{"formula": "β-Si3N4(0001) with 6.0 OH and 6.0 NH per nm², carrying the product of Mo(CO)6 → Mo(CO)5* + CO", "case": "H2 adsorbed, 1.50 nm² periodic slab, gas held at 10 Pa", "xc": "transition-state theory on HSE06-D3(BJ)//r2SCAN+rVV10", "remark": "not checked against measurements; the slab has a lower form", "base-10 logarithm of the equilibrium fractional coverage of the intact adsorbate at 250 °C, without reactions": -7.8}
{"formula": "Ru (0001), bare", "case": "tricarbonyl(trimethylenemethane)ruthenium adsorbed on a full inhibitor layer of pyridine (bound by pyridine → pyridine*; 2.5 per nm²), 1.57 nm² periodic slab, gas held at 10 Pa", "xc": "transition-state theory on rev-vdW-DF2//r2SCAN+rVV10", "remark": "not checked against measurements; with estimated vibrations", "base-10 logarithm of the equilibrium fractional coverage of the intact adsorbate at 250 °C, without reactions": -9.3}
{"formula": "native oxide of tungsten, modeled as amorphous WO3 with 4.1 OH per nm²", "case": "(dimethylamino)trimethylsilane adsorbed, 1.46 nm² periodic slab, gas held at 10 Pa", "xc": "transition-state theory on r2SCAN+rVV10", "remark": "not checked against measurements; one patch of a glass that a learned potential made", "base-10 logarithm of the equilibrium fractional coverage of the intact adsorbate at 250 °C, without reactions": -8.1}
{"formula": "hydroxylated monoclinic ZrO2(-111), with 4.5 bridging OH per nm²", "case": "bis(ethylcyclopentadienyl)ruthenium adsorbed on a full inhibitor layer of (dimethylamino)trimethylsilane (bound by SiMe3(NMe2) + H* → SiC3H9* + C2H7N; 3.0 per nm²), less one molecule per cell,, 1.33 nm² cell, gas at 10 Pa", "xc": "transition-state theory on r2SCAN+rVV10", "remark": "not checked against measurements; with estimated vibrations", "base-10 logarithm of the equilibrium fractional coverage of the intact adsorbate at 250 °C, without reactions": -5.1}
{"formula": "amorphous Al2O3 with 7.2 OH per nm²", "case": "MoOCl4 adsorbed on a full inhibitor layer of acetylacetone (enol) (bound by Hacac + OH* → C5H7O2* + H2O; 3.6 per nm²), less one molecule per cell,, 1.11 nm² cell, gas at 10 Pa", "xc": "transition-state theory on HSE06-D3(BJ)//r2SCAN+rVV10", "remark": "not checked against measurements; a better pose may have been missed; its electronic state is in doubt; one patch of a glass that a learned potential made; the slab has a lower form; with estimated vibrations", "base-10 logarithm of the equilibrium fractional coverage of the intact adsorbate at 400 °C, without reactions": -8.2}
{"formula": "a-SiO2 (4.1 OH/nm²)", "case": "HfCl4 adsorbed on a full inhibitor layer of butyl(dimethylamino)dimethylsilane (bound by SiMe2(nBu)(NMe2) + H* → SiC6H15* + C2H7N; 2.1 per nm²), less one molecule per cell,, 1.45 nm² periodic slab, gas held at 10 Pa", "xc": "transition-state theory on optB88-vdW//r2SCAN+rVV10", "remark": "not checked against measurements; one patch of a glass that a learned potential made; the slab has a lower form; with estimated vibrations", "base-10 logarithm of the equilibrium fractional coverage of the intact adsorbate at 250 °C, without reactions": -3.6}
{"formula": "amorphous MoO3 with 4.1 OH per nm² (a model of molybdenum's native oxide)", "case": "MoOCl4 adsorbed, 1.46 nm² cell, gas at 10 Pa", "xc": "transition-state theory on r2SCAN+rVV10", "remark": "not checked against measurements; one patch of a glass that a learned potential made", "base-10 logarithm of the equilibrium fractional coverage of the intact adsorbate at 250 °C, without reactions": -4.8}
{"formula": "bare amorphous HfO2 substrate", "case": "butanethiol adsorbed, 1.19 nm² periodic slab, gas held at 10 Pa", "xc": "transition-state theory on ωB97M-V//r2SCAN+rVV10", "remark": "not checked against measurements; one patch of a glass that a learned potential made", "base-10 logarithm of the equilibrium fractional coverage of the intact adsorbate at 250 °C, without reactions": 0.0}